Calculated properties

When magnesium lithium germanide (Mg4Li3Ge) (R-3m) is calculated with HSE06 (remark: doubtful: it includes the strain energy of another functional's geometry), the energy of formation is -0.1 eV/atom.

We ran LDA+U on Ba2MnB2O6 (C2/m) (spins alternating (110) planes) and found that its largest spin moment on one atom is 4.606 μB.